{"compound": "Sn diffusion along the (10-11)[1-210] symmetric tilt grain boundary in hcp Ru", "method": "PBEsol", "remark": "the same calculation in r2SCAN missed its lab check", "segregation energy, E_seg, with respect to the most stable bulk site in Ru (negative for attraction) [eV]": -0.25}